| crystal | space group | theory | formation energy referenced to the P63/mcm phases of Ti₃V₂Si₃ and Ti₃W₂Si₃ [meV/atom] |
|---|---|---|---|
| Ti₆V₃WSi₆ | P312, trigonal | optB88-vdW | -8.028 |